## SrGaAlS4 [P4/nbm, no. 125]
r²SCAN+rVV10 results
calculated widest gap near the Fermi level: 3.083 eV
calculated gap between filled and empty levels: 3.083 eV

## (0001)-oriented Au3Cu surface [P63/mmc, no. 194], slab thickness = 11.7 Å
HSE06 results
work function: 5.1 eV